Computed values

Within hybrid DFT (HSE06), Si on Al's site next to a vacancy of Al in wurtzite AlN in P63mc (charge 0, spin 1, about C1 symmetry, nucleus: N with 3 Al at 1.81 to 1.82 Å, 3.4 Å from the atom with the most spin) is found to have a ¹⁴N Fermi contact hyperfine constant of 6.52 MHz, a dipolar hyperfine coupling T of ¹⁴N (A∥ = A_iso + 2T) of 3.63 MHz, a ¹⁴N quadrupole coupling constant e²qQ/h of 0.66 MHz, an asymmetry of the EFG tensor of 0.21, a spin-up minus spin-down electron count in the atom's Voronoi cell of 0.149 electrons and a site-projected net spin of s character (PAW sphere) of 0.006 electrons.
Within DD-PBE0 on HSE06 geometries, Sc on Ga's site next to interstitial N in wurtzite GaN in P63mc (charge +2, spin 1/2, about Cs symmetry, nucleus: N with 1 N at 1.18 Å, 1 Ga at 2.04 Å and 1 Sc at 2.37 Å, part of the defect and with the most spin, mean of 2 alike) is found to have a ¹⁴N Fermi contact hyperfine constant of 10.8 MHz, a dipolar hyperfine coupling T of ¹⁴N (A∥ = A_iso + 2T) of 21.2 MHz, a ¹⁴N quadrupole coupling constant e²qQ/h of 4.74 MHz and a spin-up minus spin-down electron count in the atom's Voronoi cell of 0.373 electrons.
Within PBEsol on HSE06 geometries, Cu substituting for B in c-BN (charge +1, spin 3/2, about Td symmetry, nucleus: N with 4 B at 1.55 to 1.57 Å, 3.97 Å from the atom with the most spin, mean of 12 alike) is found to have a ¹⁴N Fermi contact hyperfine constant of 1.33 MHz, a dipolar hyperfine coupling T of ¹⁴N (A∥ = A_iso + 2T) of 0.80 MHz, a ¹⁴N quadrupole coupling constant e²qQ/h of 0.20 MHz and a spin-up minus spin-down electron count in the atom's Voronoi cell of 0.038 electrons.
Within DD-PBE0 on HSE06 geometries, Ir_Si in β-silicon nitride in P63/m, no. 176 (charge -1, spin 1, about Cs symmetry, nucleus: N with 2 Si at 1.66 Å and 1 Ir at 2.03 Å, 2.03 Å from the atom with the most spin, mean of 2 alike) (remark: the ground state is unsure) is found to have a ¹⁴N Fermi contact hyperfine constant of 6.84 MHz, a dipolar hyperfine coupling T of ¹⁴N (A∥ = A_iso + 2T) of 2.15 MHz, a ¹⁴N quadrupole coupling constant e²qQ/h of -1.88 MHz and a spin-up minus spin-down electron count in the atom's Voronoi cell of 0.147 electrons.